First-principles data

At the r2SCAN+rVV10 level, SrPt2Bi2 (P21/m) shows a ratio of absorption cross-section to particle volume for a small sphere suspended in water at wavelengths of 400 to 700 nm of 20 μm²/μm³ and a ratio of absorption cross-section to particle volume for a small sphere suspended in water at wavelengths of 700 to 1350 nm of 6.8 μm²/μm³. According to r²SCAN, Mg2IrB6 (Pbam) has a ratio of absorption cross-section to particle volume for a small sphere suspended in water at wavelengths of 400 to 700 nm of 8.3 μm²/μm³ and a ratio of absorption cross-section to particle volume for a small sphere suspended in water at wavelengths of 700 to 1350 nm of 1.8 μm²/μm³. According to r²SCAN, Rh2PdSn2 (P4/mbm) has a ratio of absorption cross-section to particle volume for a small sphere suspended in water at wavelengths of 400 to 700 nm of 20 μm²/μm³ and a ratio of absorption cross-section to particle volume for a small sphere suspended in water at wavelengths of 700 to 1350 nm of 8.0 μm²/μm³. At the r²SCAN level, Ba2Ag4Ga3Al (P-4m2) shows a ratio of absorption cross-section to particle volume for a small sphere suspended in water at wavelengths of 400 to 700 nm of 29 μm²/μm³ and a ratio of absorption cross-section to particle volume for a small sphere suspended in water at wavelengths of 700 to 1350 nm of 4.7 μm²/μm³. According to r²SCAN, BaMg6Au4 (P-6m2) has a ratio of absorption cross-section to particle volume for a small sphere suspended in water at wavelengths of 400 to 700 nm of 24 μm²/μm³ and a ratio of absorption cross-section to particle volume for a small sphere suspended in water at wavelengths of 700 to 1350 nm of 3.8 μm²/μm³. At the r²SCAN level, CrRuZn (I4mm) shows a ratio of absorption cross-section to particle volume for a small sphere suspended in water at wavelengths of 400 to 700 nm of 9.4 μm²/μm³ and a ratio of absorption cross-section to particle volume for a small sphere suspended in water at wavelengths of 700 to 1350 nm of 3.4 μm²/μm³. According to r²SCAN, Sc3AgZn2 (P4/mmm) has a ratio of absorption cross-section to particle volume for a small sphere suspended in water at wavelengths of 400 to 700 nm of 21 μm²/μm³ and a ratio of absorption cross-section to particle volume for a small sphere suspended in water at wavelengths of 700 to 1350 nm of 8.4 μm²/μm³. According to r²SCAN, Pt6AuIn (P4/mmm) has a ratio of absorption cross-section to particle volume for a small sphere suspended in water at wavelengths of 400 to 700 nm of 16 μm²/μm³ and a ratio of absorption cross-section to particle volume for a small sphere suspended in water at wavelengths of 700 to 1350 nm of 3.6 μm²/μm³. According to r2SCAN+rVV10, Sr2AgAs2 (C2/m) has a ratio of absorption cross-section to particle volume for a small sphere suspended in water at wavelengths of 400 to 700 nm of 10 μm²/μm³ and a ratio of absorption cross-section to particle volume for a small sphere suspended in water at wavelengths of 700 to 1350 nm of 1.6 μm²/μm³. At the r2SCAN+rVV10 level, AuTe2Br (Cm) shows a ratio of absorption cross-section to particle volume for a small sphere suspended in water at wavelengths of 400 to 700 nm of 16 μm²/μm³ and a ratio of absorption cross-section to particle volume for a small sphere suspended in water at wavelengths of 700 to 1350 nm of 2.4 μm²/μm³. At the r²SCAN level, Ca2CuAg (P4/mmm) shows a ratio of absorption cross-section to particle volume for a small sphere suspended in water at wavelengths of 400 to 700 nm of 42 μm²/μm³ and a ratio of absorption cross-section to particle volume for a small sphere suspended in water at wavelengths of 700 to 1350 nm of 8.2 μm²/μm³. At the r²SCAN level, La2Au4SnGe3 (P-4m2) shows a ratio of absorption cross-section to particle volume for a small sphere suspended in water at wavelengths of 400 to 700 nm of 15 μm²/μm³ and a ratio of absorption cross-section to particle volume for a small sphere suspended in water at wavelengths of 700 to 1350 nm of 5.6 μm²/μm³. At the r²SCAN level, Y2Fe3Ni (R-3m) shows a ratio of absorption cross-section to particle volume for a small sphere suspended in water at wavelengths of 400 to 700 nm of 17 μm²/μm³ and a ratio of absorption cross-section to particle volume for a small sphere suspended in water at wavelengths of 700 to 1350 nm of 4.4 μm²/μm³. According to r2SCAN+rVV10, Zr2PSe2 (R-3m) has a ratio of absorption cross-section to particle volume for a small sphere suspended in water at wavelengths of 400 to 700 nm of 12 μm²/μm³ and a ratio of absorption cross-section to particle volume for a small sphere suspended in water at wavelengths of 700 to 1350 nm of 9.3 μm²/μm³. According to r²SCAN, La3Ni3Cu (Cmcm) has a ratio of absorption cross-section to particle volume for a small sphere suspended in water at wavelengths of 400 to 700 nm of 14 μm²/μm³ and a ratio of absorption cross-section to particle volume for a small sphere suspended in water at wavelengths of 700 to 1350 nm of 4.5 μm²/μm³. According to r²SCAN, LaRhAl3 (I4mm) has a ratio of absorption cross-section to particle volume for a small sphere suspended in water at wavelengths of 400 to 700 nm of 21 μm²/μm³ and a ratio of absorption cross-section to particle volume for a small sphere suspended in water at wavelengths of 700 to 1350 nm of 5.4 μm²/μm³. According to r²SCAN, CaMgIn2 (P4/mmm) has a ratio of absorption cross-section to particle volume for a small sphere suspended in water at wavelengths of 400 to 700 nm of 17 μm²/μm³ and a ratio of absorption cross-section to particle volume for a small sphere suspended in water at wavelengths of 700 to 1350 nm of 2.3 μm²/μm³. According to r²SCAN, ScNi3C (Pm-3m) has a ratio of absorption cross-section to particle volume for a small sphere suspended in water at wavelengths of 400 to 700 nm of 13 μm²/μm³ and a ratio of absorption cross-section to particle volume for a small sphere suspended in water at wavelengths of 700 to 1350 nm of 9.1 μm²/μm³. At the r²SCAN level, PdAuAl (P-1) shows a ratio of absorption cross-section to particle volume for a small sphere suspended in water at wavelengths of 400 to 700 nm of 21 μm²/μm³ and a ratio of absorption cross-section to particle volume for a small sphere suspended in water at wavelengths of 700 to 1350 nm of 4.6 μm²/μm³. At the r²SCAN level, BaCaPdAu (R3m) shows a ratio of absorption cross-section to particle volume for a small sphere suspended in water at wavelengths of 400 to 700 nm of 27 μm²/μm³ and a ratio of absorption cross-section to particle volume for a small sphere suspended in water at wavelengths of 700 to 1350 nm of 6.8 μm²/μm³. At the r²SCAN level, La2CoIrN (P4/mmm) shows a ratio of absorption cross-section to particle volume for a small sphere suspended in water at wavelengths of 400 to 700 nm of 17 μm²/μm³ and a ratio of absorption cross-section to particle volume for a small sphere suspended in water at wavelengths of 700 to 1350 nm of 5.0 μm²/μm³. At the r²SCAN level, RhPtGe4 (C2/c) shows a ratio of absorption cross-section to particle volume for a small sphere suspended in water at wavelengths of 400 to 700 nm of 12 μm²/μm³ and a ratio of absorption cross-section to particle volume for a small sphere suspended in water at wavelengths of 700 to 1350 nm of 5.0 μm²/μm³. According to r²SCAN, Sc2TiPt2In3 (Amm2) has a ratio of absorption cross-section to particle volume for a small sphere suspended in water at wavelengths of 400 to 700 nm of 15 μm²/μm³ and a ratio of absorption cross-section to particle volume for a small sphere suspended in water at wavelengths of 700 to 1350 nm of 3.9 μm²/μm³. At the r²SCAN level, Y3Ag2Zn7 (R-3m) shows a ratio of absorption cross-section to particle volume for a small sphere suspended in water at wavelengths of 400 to 700 nm of 27 μm²/μm³ and a ratio of absorption cross-section to particle volume for a small sphere suspended in water at wavelengths of 700 to 1350 nm of 3.8 μm²/μm³.